Simulation summary

1. diffusion of the pair of substitutional Fe and a vacancy on Ti sites along the Σ5 (310)[001] symmetric tilt grain boundary in rock-salt TiN: PBEsol (remark: not checked against measurements) defect segregation energy, E_seg, from the TiN bulk to the boundary (negative for attraction) -1.32 eV